DFT results

PBEsol on HSE06 geometries run on Si₃N₄/Al₀.₂₅Ga₀.₇₅N stack with interfaces on the polar Al₀.₂₅Ga₀.₇₅N faces, Si dangling bond (backed by three N) (charge -1; 1.0 Å into the amorphous Si3N4 from the interface at the N face (000-1) of Al0.25Ga0.75N; nearest its centre are Si at 0.0 Å, N at 1.9 Å and N at 1.9 Å) in a stack (remark: atoms' shifts narrowly missed their lab check; one small model of the interface) finished: defect-induced initial-state ΔEB(Si 2p) for one atom at a distance of 0.0 Å from the defect center = -1.24 eV, change in N 1s binding energy on introducing the defect (initial-state model, single atom, lower in value of 2 kinds of site 1.9 Å from the defect centre) = -0.73 eV, defect-induced N 1s XPS binding energy shift in the initial-state approximation for the one atom of the higher-valued of 2 types located 1.9 Å from the center of the defect = -0.66 eV, defect-induced initial-state ΔEB(N 1s) for one atom at a distance of 2.0 Å from the defect center = -0.94 eV, defect-induced initial-state ΔEB(N 1s) for one atom at a distance of 2.7 Å from the defect center = -0.46 eV, defect-induced initial-state ΔEB(Si 2p) for one atom at a distance of 2.8 Å from the defect center = -0.44 eV
r2SCAN run on amorphous InGaZnO₄ cooled from the melt at 3 K/ps, O atom (bonded to 1 Ga and 3 Zn; 2.58 Å from the defect) at interstitial H (charge -1; as H on metal; nearest metals Zn at 1.8 Å, In at 2.0 Å, In at 2.4 Å, Ga at 2.7 Å and Ga at 2.7 Å) (remark: such values missed their lab check; a learned potential made the glass; usually not the lowest form at this charge) finished: electric quadrupole coupling constant C_Q of the O-17 nucleus = 1.81 MHz, EFG asymmetry parameter η = 0.68
r2SCAN+rVV10 with HSE06 band edges + a hydrogenic model with r2SCAN's band mass run on rhombohedral antimony tritelluride (R-3m), zirconium replacing antimony (Zr_{Sb}), in the growth that favours it most, with chemical potentials relative to the elements of -2.74 eV for Zr and 0 eV for Sb (remark: an unsure finite-size correction; not checked against measurements) finished: formation energy E_f of the defect with charge 0 for a Fermi level at the top of the valence band = 0.72 eV
r2SCAN+rVV10 run on amorphous HfO₂ network, reaction Hf-O + H2 → Hf-H + H-O of one molecule with one Hf-O bond, at one 2.2 Å bond picked as typical, with the attacked Hf bonded to 8 O, and the leaving O to 3 Hf at angles of 103° and 144° to the bond (remark: a learned potential made the glass) finished: theoretical Eg (Γ point, unreacted cell without the molecule) = 4.43 eV, theoretical band gap Eg of the simulation cell (Γ point, pre-reactive complex) = 4.44 eV